Calculated properties

tetragonal sodium aluminium hydride was studied in rev-vdW-DF2, where its magnetic moment per atom equals 0.00 μB/atom.